{"compound": "rhombohedral Cu3K2RbAsP", "space_group": "R3m", "method": "DFT (PBEsol)", "remark": "doubtful", "static dielectric constant ε0": 11.8}